First-principles data

Crystal; Case; Functional; Remark; s-projected atomic spin population (PAW sphere) [electrons]; Spin-up minus spin-down p occupancy of the atom's PAW sphere [electrons]; d-projected spin population within the atomic PAW sphere [electrons]
amorphous InGaZnO4 (cooled at 3 K/ps); "In atom (neighbours O at 2.05, 2.11, 2.13, 2.17, 2.42 and 2.43 Å; nearest metal Ga at 3.10 Å; 5.82 Å from the defect) at an O vacancy holding one H (charge 0; as H on metal; the missing O was bonded to 2 In, 1 Ga and 1 Zn; nearest metals Zn at 1.9 Å, Ga at 1.9 Å, In at 2.0 Å, In at 2.4 Å and Zn at 3.2 Å)"; HSE06 on r²SCAN geometries; "a learned potential made the glass; it may ionize in a larger cell; this form is never the stable one in HSE06"; 0.002; 0.002; 0.001